Relaxed structures from a DFT study of Zn at the coincidence interface of Ru(0001) with N-terminated wurtzite AlN(000-1)

They can include metastable forms and reference structures, such as a clean host or a free molecule. Learned potentials proposed many of the starting structures, and made any amorphous part.

A slab (Al36N36Ru83Zn, net moment 5.8 μB), relaxed in r2SCAN with the first 30 atoms held:
156
Lattice="8.1129 4.684 0 -8.1129 4.684 0 0 0 36.14" pbc="T T F"
N 0.907 1.561 13.848
N -1.787 3.129 13.848
N 3.621 3.129 13.848
N -4.502 4.696 13.848
N 0.906 4.696 13.848
N 6.315 4.696 13.848
N -1.798 6.245 13.848
N 3.611 6.245 13.848
N 0.917 7.813 13.848
Al -2.706 1.585 14.47
Al 2.703 1.585 14.47
Al -5.38 3.128 14.47
Al 0.029 3.128 14.47
Al -2.706 4.672 14.47
Al 2.702 4.672 14.47
Al -0.001 6.269 14.47
Al -2.675 7.812 14.47
Al -0.002 9.356 14.47
Ru -3.597 3.128 16.94
Ru 1.811 3.128 16.94
Ru -0.893 7.812 16.94
Ru 0.455 0.797 16.967
Ru -0.9 3.12 16.967
Ru 4.509 3.12 16.967
Ru -4.939 5.469 16.967
Ru -2.249 5.481 16.967
Ru 0.47 5.468 16.967
Ru 3.16 5.481 16.967
Ru 5.879 5.468 16.967
Ru 1.804 7.804 16.967
N 0.008 0.006 6.502
N -2.696 4.69 6.502
N 2.713 4.69 6.502
N -2.696 1.568 6.647
N 2.713 1.568 6.647
N -5.4 3.129 6.647
N 0.009 3.129 6.647
N 5.417 3.129 6.647
N 0.008 6.252 6.647
Al 0.874 1.505 6.974
Al -1.83 3.191 6.974
Al 3.578 3.191 6.973
Al -4.427 4.69 6.973
Al 0.982 4.69 6.974
Al 6.391 4.69 6.973
Al -1.83 6.189 6.974
Al 3.578 6.189 6.974
Al 0.874 7.875 6.974
N 0.917 1.579 8.921
N -1.787 3.117 8.921
N 3.622 3.117 8.921
N -4.513 4.691 8.921
N 0.896 4.691 8.921
N 6.305 4.691 8.921
N -1.788 6.263 8.921
N 3.621 6.263 8.921
N 0.917 7.801 8.921
Al 0.008 0.006 9.43
Al -2.696 4.69 9.43
Al 2.713 4.69 9.43
Al -2.696 1.568 9.467
Al 2.713 1.568 9.467
Al -5.399 3.129 9.467
Al 0.009 3.129 9.467
Al 5.418 3.129 9.467
Al 0.008 6.252 9.467
N 0.008 0.005 11.364
N -2.697 1.569 11.383
N 2.712 1.569 11.383
N -5.398 3.129 11.383
N 0.011 3.129 11.383
N 5.419 3.129 11.383
N -2.697 4.689 11.364
N 2.712 4.689 11.364
N 0.008 6.253 11.383
Al 0.907 1.563 11.928
Al -1.792 3.131 11.928
Al 3.616 3.131 11.928
Al -4.498 4.693 11.928
Al 0.911 4.693 11.928
Al 6.319 4.693 11.928
Al -1.797 6.247 11.928
Al 3.611 6.247 11.928
Al 0.912 7.815 11.928
Ru -0.892 1.567 19.047
Ru 1.835 1.573 19.038
Ru -4.957 3.887 19.044
Ru -2.26 3.928 19.044
Ru 0.453 3.886 19.038
Ru 3.148 3.927 19.037
Ru 5.861 3.888 19.044
Ru -3.596 6.251 19.047
Ru -0.87 6.256 19.043
Ru 1.812 6.251 19.047
Ru 4.54 6.256 19.043
Ru 0.445 8.611 19.044
Ru 0.465 0.795 21.159
Ru -3.597 3.128 21.161
Ru -0.901 3.128 21.157
Ru 1.812 3.129 21.176
Ru 4.505 3.129 21.158
Ru -4.946 5.463 21.157
Ru -2.24 5.479 21.163
Ru 0.463 5.461 21.158
Ru 3.168 5.477 21.158
Ru 5.872 5.463 21.163
Ru -0.892 7.812 21.161
Ru 1.802 7.812 21.162
Ru -0.893 1.566 23.319
Ru 1.813 1.567 23.307
Ru -4.95 3.906 23.305
Ru -2.249 3.91 23.305
Ru 0.457 3.907 23.306
Ru 3.161 3.91 23.306
Ru 5.868 3.907 23.305
Ru 1.81 6.249 23.32
Ru -3.599 6.251 23.32
Ru -0.892 6.252 23.305
Ru 4.518 6.253 23.305
Ru 0.456 8.592 23.305
Ru 0.46 0.784 25.444
Ru -3.597 3.129 25.443
Ru -0.892 3.131 25.444
Ru 4.516 3.131 25.444
Ru -4.953 5.47 25.443
Ru 0.456 5.469 25.443
Ru 3.165 5.467 25.444
Ru -0.893 7.813 25.443
Ru 1.811 3.128 25.452
Ru -2.248 5.47 25.455
Ru 5.869 5.473 25.455
Ru 1.812 7.81 25.455
Ru -0.883 1.573 27.581
Ru 1.814 1.585 27.553
Ru -4.946 3.906 27.58
Ru -2.248 3.911 27.579
Ru 0.476 3.902 27.552
Ru 3.15 3.902 27.552
Ru 5.876 3.911 27.58
Ru 1.812 6.242 27.58
Ru -3.604 6.257 27.58
Ru -0.894 6.256 27.58
Ru 4.521 6.257 27.58
Ru 0.459 8.59 27.579
Ru 0.453 0.756 29.627
Ru -3.596 3.13 29.621
Ru -0.922 3.139 29.627
Ru 4.548 3.138 29.626
Ru -4.942 5.443 29.627
Ru -2.252 5.477 29.628
Ru 0.439 5.491 29.627
Ru 3.188 5.494 29.627
Ru 5.879 5.476 29.628
Ru -0.891 7.813 29.621
Ru 1.813 7.803 29.627
Zn 1.813 3.129 29.865

A slab (Al36N36Ru83Zn, net moment 3.8 μB), relaxed in r2SCAN with the first 30 atoms held:
156
Lattice="8.1129 4.684 0 -8.1129 4.684 0 0 0 36.14" pbc="T T F"
N 0.907 1.561 13.848
N -1.787 3.129 13.848
N 3.621 3.129 13.848
N -4.502 4.696 13.848
N 0.906 4.696 13.848
N 6.315 4.696 13.848
N -1.798 6.245 13.848
N 3.611 6.245 13.848
N 0.917 7.813 13.848
Al -2.706 1.585 14.47
Al 2.703 1.585 14.47
Al -5.38 3.128 14.47
Al 0.029 3.128 14.47
Al -2.706 4.672 14.47
Al 2.702 4.672 14.47
Al -0.001 6.269 14.47
Al -2.675 7.812 14.47
Al -0.002 9.356 14.47
Ru -3.597 3.128 16.94
Ru 1.811 3.128 16.94
Ru -0.893 7.812 16.94
Ru 0.455 0.797 16.967
Ru -0.9 3.12 16.967
Ru 4.509 3.12 16.967
Ru -4.939 5.469 16.967
Ru -2.249 5.481 16.967
Ru 0.47 5.468 16.967
Ru 3.16 5.481 16.967
Ru 5.879 5.468 16.967
Ru 1.804 7.804 16.967
Zn 1.799 3.107 5.306
N 2.675 1.655 6.435
N 0.103 3.14 6.435
N 2.674 4.622 6.429
N -2.687 4.705 6.499
N 0.015 0.017 6.553
N -2.687 1.574 6.604
N -5.398 3.14 6.604
N 5.429 3.141 6.676
N 0.014 6.268 6.676
Al -1.736 3.197 6.864
Al -4.468 4.775 6.864
Al 3.575 6.184 6.915
Al 0.88 1.515 7.04
Al 6.394 4.694 6.994
Al -1.818 6.209 6.981
Al 0.876 7.88 6.994
Al 3.626 3.134 7.073
Al 0.909 4.702 7.073
N -1.773 3.114 8.86
N -4.522 4.701 8.86
N 6.304 4.692 8.937
N 3.609 6.242 8.866
N -1.788 6.262 8.933
N 0.92 7.801 8.937
N 0.914 1.575 8.957
N 3.616 3.131 8.966
N 0.911 4.693 8.966
Al 0.009 0.006 9.442
Al -2.695 1.579 9.436
Al -5.39 3.135 9.436
Al -2.704 4.675 9.38
Al 0.004 3.121 9.472
Al 5.424 3.131 9.482
Al 2.716 4.695 9.485
Al -5.404 6.243 9.472
Al 0.007 6.258 9.482
N -2.699 4.683 11.341
N -2.701 1.574 11.364
N -5.391 3.127 11.364
N 0.006 3.13 11.388
N -8.107 4.685 11.375
N 2.715 4.694 11.39
N -5.397 6.249 11.388
N 0.006 6.254 11.393
N -2.692 7.812 11.393
Al 0.907 1.561 11.924
Al -1.797 3.133 11.923
Al 3.62 3.127 11.932
Al -4.493 4.69 11.923
Al 0.906 4.694 11.932
Al 6.317 4.697 11.924
Al -1.801 6.24 11.922
Al 3.616 6.254 11.934
Al 0.917 7.815 11.924
Ru -0.892 1.567 19.047
Ru 1.835 1.573 19.038
Ru -4.957 3.887 19.044
Ru -2.26 3.928 19.044
Ru 0.454 3.886 19.039
Ru 3.147 3.927 19.038
Ru 5.861 3.888 19.044
Ru -3.596 6.251 19.046
Ru -0.87 6.255 19.043
Ru 1.812 6.251 19.046
Ru 4.54 6.255 19.043
Ru 0.445 8.611 19.044
Ru 0.467 0.796 21.159
Ru -3.597 3.129 21.159
Ru -0.9 3.129 21.158
Ru 1.812 3.129 21.175
Ru 4.505 3.13 21.159
Ru -4.946 5.463 21.159
Ru -2.24 5.479 21.164
Ru 0.464 5.462 21.159
Ru 3.169 5.477 21.159
Ru 5.873 5.463 21.164
Ru -0.892 7.812 21.159
Ru 1.803 7.812 21.163
Ru -0.892 1.567 23.319
Ru 1.813 1.567 23.306
Ru -4.949 3.906 23.305
Ru -2.249 3.909 23.304
Ru 0.457 3.908 23.305
Ru 3.162 3.91 23.305
Ru 5.869 3.907 23.305
Ru 1.811 6.249 23.32
Ru -3.598 6.252 23.32
Ru -0.892 6.253 23.305
Ru 4.518 6.253 23.305
Ru 0.456 8.593 23.305
Ru 0.47 0.789 25.444
Ru -3.597 3.129 25.438
Ru -0.883 3.136 25.444
Ru 4.508 3.136 25.445
Ru -4.961 5.475 25.443
Ru 0.456 5.46 25.444
Ru 3.166 5.457 25.444
Ru 5.87 5.473 25.45
Ru -0.893 7.813 25.437
Ru 1.811 3.129 25.45
Ru -2.247 5.47 25.45
Ru 1.812 7.811 25.45
Ru -0.875 1.577 27.57
Ru 1.814 1.61 27.588
Ru -4.946 3.9 27.574
Ru -2.252 3.915 27.574
Ru 0.498 3.89 27.587
Ru 3.128 3.889 27.589
Ru 5.882 3.915 27.574
Ru 1.814 6.236 27.569
Ru -3.609 6.261 27.569
Ru -0.899 6.259 27.574
Ru 4.527 6.26 27.574
Ru 0.46 8.584 27.574
Ru 0.461 0.745 29.601
Ru -3.596 3.13 29.612
Ru -0.928 3.15 29.601
Ru 4.555 3.151 29.601
Ru -4.948 5.432 29.601
Ru -2.253 5.479 29.621
Ru 0.427 5.491 29.601
Ru 3.203 5.493 29.602
Ru 5.882 5.479 29.622
Ru -0.89 7.814 29.612
Ru 1.814 7.801 29.621
